{"formula": "amorphous SiO2 with 4.1 OH per nm²", "case": "reaction O-[C3H9Si]* + Hf(NEtMe)4 → O-Hf(NEtMe)3* + [C3H9Si]NEtMe (Hf(NEtMe)4 = tetrakis(ethylmethylamido)hafnium) at a full inhibitor layer of (dimethylamino)trimethylsilane (bound by SiMe3(NMe2) + H* → SiC3H9* + C2H7N; 2.8 per nm²), 1.45 nm² cell", "xc": "ωB97M-V//r²SCAN+rVV10", "remark": "not checked against measurements; a higher saddle may lie on the way; from a constrained structure, not a true saddle; one patch of a glass that a learned potential made; the slab has a lower form", "transition-state level, with the zero of energy at the separated reactants [eV]": 1.60, "activation barrier from the adsorbed state [eV]": 2.49}